formula, space group, system, functional, remark, result
MnRuGe, P-62m, neutral Mn vacancy, r2SCAN, -, vacancy-induced change in total magnetic moment -5.07 μ_B
YInTe3, "Cmc2_1, no. 36", -, G₀W₀@r2SCAN (with r2SCAN's spin-orbit coupling added), -, "calculated smallest direct gap from G0W0 with spin-orbit coupling 1.50 eV; calculated direct QP gap minus fundamental QP gap (G_0W_0, SOC included) 0.00 eV"
Ba7Al10, "R-3m, no. 166", -, r2SCAN, the magnetic order is undecided, magnetic moment 0.04 μB/atom
itsiite (Ba2CaSi4B2O14), -, -, PBE0, -, E_form -3.02 eV atom⁻¹